{"compound": "low-cristobalite SiO2(101) (single-silanol coverage: 4.9 nm⁻²)", "system": "band of the antisymmetric deformation of CH3 bonded to N (4 modes per cell) at the reacting site after the step O-HfCl3* + Me2NNH2 → O-HfCl2(NHNMe2)* + HCl (earlier: HfCl4 binds at O-H and loses Cl as HCl), 1.6 nm² surface cell", "method": "r²SCAN+rVV10", "remark": "not checked against measurements; the product may have lower forms", "infrared intensity (per cell, field normal to the surface) [km/mol]": 14}
{"compound": "bare iridium (111) substrate", "system": "band of the bend of OH bonded to two Ir (2 modes per cell) at the reacting site before the step OH* → O* + H* (earlier: OH is adsorbed alone), 1.0 nm² surface cell", "method": "r²SCAN+rVV10", "remark": "not checked against measurements", "infrared intensity (per cell, field normal to the surface) [km/mol]": 60}
{"compound": "H-saturated Si(100)-2×1 (two H per dimer, one on each Si)", "system": "band of the skeletal bend at CH bonded to two C and Si (mixed with the skeletal bend at CH bonded to two C; the higher in wavenumber of 2 such; one mode per cell) at the reacting site after the step Si-H* + CoCp2 → Si-C5H5* + CoH(C5H5), 1.2 nm² surface cell", "method": "PBEsol", "remark": "not checked against measurements; the product may have lower forms", "infrared intensity (per cell, field normal to the surface) [km/mol]": 0.1}
{"compound": "a-InGaZnO4 surface at a coverage of 6.9 OH/nm²", "system": "band of the symmetric Ga-O stretch of OH bonded to Ga and W (mixed with the bend of OH bonded to Ga and W; one mode per cell) at the reacting site after the step O-WF5* + H2O → O-WF4(OH)* + HF (earlier: WF6 binds at O-H and loses F as HF), 1.2 nm² surface cell", "method": "r²SCAN+rVV10", "remark": "not checked against measurements; one small patch, and a learned potential made the glass; the product may have lower forms", "infrared intensity (per cell, field normal to the surface) [km/mol]": 5.0}
{"compound": "β-Si3N4(10-10) functionalized with NH2 at 4.5/nm² and NH at 4.5/nm²", "system": "band of the rock of CH3 bonded to Si (the highest in wavenumber of 3 such; 3 modes per cell) at the reacting site after the step N-H* + SiMe3(NMe2) → N-SiMe3* + HNMe2, 1.3 nm² surface cell", "method": "r²SCAN+rVV10", "remark": "not checked against measurements; the product may have lower forms", "infrared intensity (per cell, field normal to the surface) [km/mol]": 50}
{"compound": "hydroxylated (001) surface of monoclinic HfO2 with 7.6 bridging OH groups per nm²", "system": "band of the Hf-Cl stretch of Cl bonded to Hf (the lower in wavenumber of 2 such; one mode per cell) at the reacting site before the step O-H* + O-HfCl3* → (O)2HfCl2* + HCl (earlier: HfCl4 binds at O-H and loses Cl as HCl; one surface proton had also moved), 1.1 nm² surface cell", "method": "rev-vdW-DF2", "remark": "not checked against measurements; less sure, as it couples to atoms that were held", "infrared intensity (per cell, field normal to the surface) [km/mol]": 11}
{"compound": "bare molybdenum (110) substrate", "system": "band of the C-H stretch of CH3 bonded to N (the higher in wavenumber of 2 such; 2 modes per cell) at the reacting site after the step SiMe3(NMe2) → SiMe3* + NMe2*, 1.1 nm² surface cell", "method": "rev-vdW-DF2", "remark": "not checked against measurements; the product may have lower forms", "infrared intensity (per cell, field normal to the surface) [km/mol]": 46}
{"compound": "bare ruthenium (0001) substrate", "system": "band of the symmetric C-H stretch of CH3 bonded to N (4 modes per cell) at the reacting site after the step Ti(NMe2)4 → Ti(NMe2)3* + NMe2*, 1.0 nm² surface cell", "method": "r²SCAN+rVV10", "remark": "not checked against measurements; the product may have lower forms", "infrared intensity (per cell, field normal to the surface) [km/mol]": 87}